[HSE06+D3] C10H6S2 in P-1, no. 2, at 1.5 GPa: distance from sulfur to the furthest atom in its first coordination sphere = 1.725 Å, volume change = -10.12 %